Simulation summary

* Sn3Te4 (space group C2/m): r2SCAN+rVV10 monolayer strain on release from the crystal -0.2 %, layer-to-layer distance in the crystal 14.02 angstrom, closest interlayer contact distance 3.86 angstrom
* sulvanite-type Cu3TaS4 (space group P-43m), interstitial Cu: DD-RSH-CAM transition level ε(0/+) measured from the VBM 2.76 eV, donor ionization energy (0/+) 0.84 eV, acceptor ionization energy (-/0) 3.34 eV, transition level ε(-/0) measured down from the CBM 0.26 eV
* HoPd2Ge2 (space group No. 139), neutral vacancy on the Pd sublattice (V_Pd), Pd-rich: r2SCAN meta-GGA formation energy without structural relaxation 1.49 eV, change in net magnetisation with 4f moments omitted 0.0 Bohr magnetons
* PrRe4Si2 (space group No. 65), (001) surface plane, a half layer of PrRe2 termination above Re2Si2: r2SCAN meta-GGA outward shift δz of outer Pr atoms with respect to mid-slab -0.22 angstrom, outward shift δz of outer Re atoms with respect to mid-slab -0.14 angstrom
* AgCSO3F3 (space group No. 148), (10-11) surface plane, F termination above O (out of AgO), F, C (out of CF), S, O, F (out of CF), O, Ag (out of AgO) and F: r2SCAN+rVV10 γ_surf 0.3 J m⁻²
* pseudowollastonite-type BaGeO3 (space group C2/c), K on Ba's site, site 4c at 0.25 0.25 0: r2SCAN with HSE06 band edges (remark: further charges may be stable) N_unpaired (q = 0) 1, N_unpaired (q = -1) 0.00
* YScO3 (space group P63cm), Y vacancy, site 4b at 1/3 2/3 0.04, in the growth that favours it most: r2SCAN with HSE06 band edges energy of formation for net charge +3 with the electron chemical potential at the VBM 4.20 eV, energy of formation for net charge +2 with the electron chemical potential at the VBM 4.50 eV, energy of formation for net charge +1 with the electron chemical potential at the VBM 5.27 eV, energy of formation for net charge 0 with the electron chemical potential at the VBM 6.78 eV, energy of formation for net charge -1 with the electron chemical potential at the VBM 8.54 eV, energy of formation for net charge -2 with the electron chemical potential at the VBM 9.29 eV
* BaZn2Si2O7 (space group Cmcm), K on Ba's site: r2SCAN with HSE06 band edges (remark: further charges may be stable) emission bandwidth at 300 K for electron capture by a center of charge 0 0.76 eV